Calculated properties

[r²SCAN] AlTi4 in P21/m, #11: formation enthalpy = -0.21 eV per atom
[r²SCAN] Ca2Al3Ge in Cm: formation enthalpy = -0.39 eV per atom
[r2SCAN+rVV10] chalcopyrite magnesium germanium phosphide: formation enthalpy = -0.39 eV per atom
[HSE06] CdAsP in I212121, #24: formation enthalpy = -0.13 eV per atom
[r²SCAN] Au3Pd4Mn in I4/mmm, #139: formation enthalpy = -0.25 eV per atom
[r²SCAN] Al2AuY in Cmcm, #63: formation enthalpy = -0.73 eV per atom
[r2SCANh] CaLaMgSbO6 in Pc: formation enthalpy = -2.88 eV per atom
[r2SCAN+rVV10] RhRb3F6 in Fm-3m, #225: formation enthalpy = -2.62 eV per atom